Computed values

| Formula | Space group | Theory | Remark | Result | measured |
|---|---|---|---|---|---|
| Zr3Co2AuAl3 | P-62m | r²SCAN | - | sizes of spin moments (with spin-orbit coupling, Co) 1.26 μB | - |
| RbBiGeS4 | P2_1/c | r2SCAN shifted to the HSE06 gap with spin–orbit coupling | - | theoretical onset above band gap 0.14 eV; onset of direct absorption at 10 per μm 2.60 eV; direct absorption at 589 nm 0.00 per μm; efficiency of an ideal solar cell 0.5 μm thick by direct absorption 14.1 % | - |
| PtS2Cl6 | P-1 | r2SCAN+rVV10 | - | nearest neighbours (S–Cl) 2.03 Å; nearest neighbours (Pt–S) 2.26 Å; nearest neighbours (Pt–Cl) 2.31 Å | - |
| Bi2Te3-type In2Te3 | R-3m | HSE | - | theoretical band gap 0.00 eV | In2Te3 (F-43m): band gap = 1.2 eV |
| K3NaU2S6 | C2/m | r2SCAN+rVV10 | - | magnetisation 0.15 T; spin polarisation at Fermi level 100 % | - |
| Y2NiIr4P3 | P-4m2 | r²SCAN | - | resistivity times mean free path along worst axis 121 ×10⁻¹⁶ Ω m² | - |
| AgInF4 | Cmmm | r²SCAN | - | electrons per atom (filled shells, Ag 4d) 9.9; band centre from the valence band top (filled shells, Ag 4d) -0.74 eV; electrons per atom (filled shells, In 5s) 0.4; band centre from the valence band top (filled shells, In 5s) -6.85 eV; electrons per atom (filled shells, In 5p) 0.5; band centre from the valence band top (filled shells, In 5p) -5.23 eV | - |
| La4NiAg3 | Pmm2 | r²SCAN | - | field gradient Vzz (Ni) 5.33 ×10²¹ V/m²; field gradient's asymmetry (Ni) 0.80; quadrupole coupling size (Ni) 20.9 MHz; highest NQR line (Ni) 11.5 MHz | - |
| CaRh2Sn | Fm-3m | r²SCAN | - | states at the Fermi level 0.30 per eV per atom | - |
| Cs2As2O5 | P1 | r²SCAN | - | electron density of states mass 1.4 m_e; effective density of conduction states at 300 K 4.3e+19 per cm³; distance to the next conduction band 0.51 eV; hole mass 5.6 m_e; hole density of states mass 6.3 m_e; effective density of valence states at 300 K 4e+20 per cm³ | - |
| K4RuO4 | I4/m | r²SCAN | - | volume 18.1 Å³ per atom | - |
| C3H10CdCl3N | Pnma | r2SCAN+rVV10 | - | formation energy -0.51 eV per atom | - |
| Cr5P3 | I4/mcm | r²SCAN | - | log moment slope with log volume 3.22; hydrostatic bulk modulus 82.1 GPa | - |
| HgAl2Po4 | I-4 | r2SCAN+rVV10 shifted to the HSE06 gap | - | theoretical onset above band gap 0.06 eV; onset of direct absorption at 10 per μm 1.93 eV; direct absorption at 589 nm 16 per μm; efficiency of an ideal solar cell 0.5 μm thick by direct absorption 26.2 % | - |
| YRh2Si4 | Pnma | r²SCAN | - | resistivity times mean free path along worst axis 95.4 ×10⁻¹⁶ Ω m² | - |
| tritin octafluoride | P2_1/c | r2SCAN+rVV10 | - | electron mass within layers 0.71 m_e; electron density of states mass 1.3 m_e; effective density of conduction states at 300 K 3.6e+19 per cm³; distance to the next conduction band 0.27 eV; hole mass 3.4 m_e; hole mass within layers 3.5 m_e | - |
| PaHBr2 | P63/mmc | r2SCAN+rVV10 | - | states at Fermi level with spin-orbit coupling 0.05 per eV per atom | - |
| HfAuAl | P-62m | r²SCAN | - | theoretical band gap with spin-orbit coupling 0.00 eV | - |
| C13H11Cl3O2S4Zn | P-1 | r2SCAN+rVV10 | - | electrons per atom (filled shells, O 2p) 4.8; band centre from the valence band top (filled shells, O 2p) -3.94 eV; electrons per atom (filled shells, S 3p) 4.0; band centre from the valence band top (filled shells, S 3p) -3.37 eV; electrons per atom (filled shells, Cl 3p) 5.1; band centre from the valence band top (filled shells, Cl 3p) -3.98 eV | - |
| InGaAs2 | I-42d | r2SCAN+rVV10 | - | gap slope with pressure 99.6 meV/GPa; theoretical gap slope with log volume -6.67 eV; theoretical least direct gap slope with log volume -6.67 eV; hydrostatic bulk modulus 67.0 GPa | Ga0.5In0.5As (alloy, F-43m): pressure slope of the gap = 109.5 meV/GPa |
| Fr2LiYBr6 | Fm-3m | r2SCAN+rVV10 | - | highest NQR line (Br) 39.6 MHz | - |
| PrNi5 | P6/mmm | r²SCAN | metallic, and in good metals electrons carry most of the heat | bulk over shear modulus 2.24; longitudinal sound speed 5.30 km/s; transverse sound speed 2.80 km/s; mean sound speed 3.13 km/s; Debye temperature 388 K; minimum lattice thermal conductivity 1.1 W/(m K) | Debye temperature = 230 K (hexagonal) |
| Mn4GaAl | P-1 | r²SCAN | - | elastic constant (C24) 0.5 GPa; elastic constant (C25) 25.1 GPa; elastic constant (C26) -9.0 GPa; elastic constant (C34) -8.8 GPa; elastic constant (C35) 7.5 GPa; elastic constant (C36) 2.5 GPa | - |
| Ca3MgFe2(CO3)6 | P-1 | r2SCAN+U | - | mean Bader charge (Ca) 1.67 e; mean Bader charge (Mg) 1.78 e; mean Bader charge (Fe) 1.56 e; mean Bader charge (C) 2.37 e; mean Bader charge (O) -1.34 e | - |
| SrCeGe2O7 | C2 | r2SCAN with spin–orbit coupling | - | valence spin splitting 13 meV; conduction spin splitting 24 meV | - |
| Y2MgIrO6 | R3 | r2SCAN shifted to the HSE06 gap | - | refractive index at long wavelengths 2.27; electronic permittivity 5.14; refractive index at 589 nm 1.94; birefringence at long wavelengths 0.233; birefringence at 589 nm 1.242; onset of direct absorption at 1 per μm 1.57 eV | - |
| Na2CrPuSe4 | P2/m | r²SCAN | - | states at Fermi level with spin-orbit coupling 0.16 per eV per atom | - |
| RbAgZrSe2S | P2_1/m | r2SCAN+rVV10 | - | mean Bader basin volume (Rb) 27.0 Å³; mean Bader basin volume (Ag) 19.4 Å³; mean Bader basin volume (Zr) 13.1 Å³; mean Bader basin volume (Se) 33.1 Å³; mean Bader basin volume (S) 27.8 Å³ | - |
| AuAlTe2 | Pccm | r2SCAN+rVV10 | - | electron mass within layers 0.28 m_e; electron density of states mass 0.35 m_e; effective density of conduction states at 300 K 5.1e+18 per cm³; distance to the next conduction band 0.78 eV; hole mass 0.54 m_e; hole mass within layers 0.52 m_e | - |
| Sr3Ni | Pnma | r²SCAN | - | plasma frequency 1.78 eV; rms Fermi velocity 2.79 ×10⁵ m/s; resistivity times mean free path 46.7 ×10⁻¹⁶ Ω m²; lowest plasma frequency 1.35 eV; highest plasma frequency 2.23 eV; resistivity times mean free path along best axis 31.1 ×10⁻¹⁶ Ω m² | - |
| K2HgNpS4 | P2/m | r2SCAN+rVV10 | - | mean electron effective mass 7.80 electron masses | - |
| ScRh4ZnGa2 | P4/mmm | r²SCAN | - | nearest neighbours (Rh–Ga) 2.60 Å; nearest neighbours (Rh–Zn) 2.60 Å; nearest neighbours (Sc–Rh) 2.67 Å | - |